Calculated properties

[r²SCAN] Ti3VC3 (space group Cmcm, No. 63): elastic constant (C11) = 430 GPa, elastic constant (C12) = 129 GPa, elastic constant (C13) = 114 GPa, elastic constant (C22) = 398 GPa, elastic constant (C23) = 78.1 GPa, elastic constant (C33) = 460 GPa
[r²SCAN] Rh6CuZn5 (space group Immm): elastic constant (C44) = 115 GPa, elastic constant (C55) = 43.5 GPa, elastic constant (C66) = 116 GPa
[r²SCAN] Fe5Al6 (space group Immm, No. 71): elastic constant (C11) = 229 GPa, elastic constant (C12) = 87.7 GPa, elastic constant (C13) = 105 GPa, elastic constant (C22) = 198 GPa, elastic constant (C23) = 76.6 GPa, elastic constant (C33) = 204 GPa
[r2SCAN+rVV10] C10H8N2O7P2Sn3 (space group P-1, No. 2): elastic constant (C11) = 14.6 GPa, elastic constant (C12) = 14.2 GPa, elastic constant (C13) = 8.3 GPa, elastic constant (C22) = 76.9 GPa, elastic constant (C23) = 13.0 GPa, elastic constant (C33) = 41.8 GPa
[r²SCAN] Sc4ZrCu (space group P4/mmm, No. 123): elastic constant (C11) = 121 GPa, elastic constant (C12) = 29.2 GPa, elastic constant (C13) = 48.3 GPa, elastic constant (C33) = 108 GPa, elastic constant (C44) = 44.9 GPa, elastic constant (C66) = 20.8 GPa
[r²SCAN] La3CuAg (space group Cmcm): elastic constant (C11) = 65.8 GPa, elastic constant (C12) = 28.6 GPa, elastic constant (C13) = 32.3 GPa, elastic constant (C22) = 56.8 GPa, elastic constant (C23) = 29.2 GPa, elastic constant (C33) = 68.4 GPa
[r²SCAN] SnV2O7 (space group Pa-3, No. 205): elastic constant (C11) = 129 GPa, elastic constant (C12) = 36.6 GPa, elastic constant (C44) = 24.8 GPa
[r²SCAN] rocksalt dysprosium monophosphide: elastic constant (C11) = 219 GPa, elastic constant (C12) = 29.2 GPa, elastic constant (C44) = 52.3 GPa
[r²SCAN] CaPt4In (space group F-43m, No. 216): elastic constant (C11) = 209 GPa, elastic constant (C12) = 133 GPa, elastic constant (C44) = 63.5 GPa
[r2SCAN+rVV10] Sr2ZnBiAs (space group Cmc21, No. 36): elastic constant (C11) = 103 GPa, elastic constant (C12) = 25.7 GPa, elastic constant (C13) = 16.9 GPa, elastic constant (C22) = 70.2 GPa, elastic constant (C23) = 16.4 GPa, elastic constant (C33) = 61.1 GPa
[r²SCAN] Y5PtIn4 (space group P4/mmm): elastic constant (C11) = 92.3 GPa, elastic constant (C12) = 53.6 GPa, elastic constant (C13) = 60.2 GPa, elastic constant (C33) = 83.5 GPa, elastic constant (C44) = 45.3 GPa, elastic constant (C66) = 41.5 GPa
[r²SCAN] CaYGa (space group Pnma): elastic constant (C44) = 29.6 GPa, elastic constant (C55) = 34.9 GPa, elastic constant (C66) = 42.2 GPa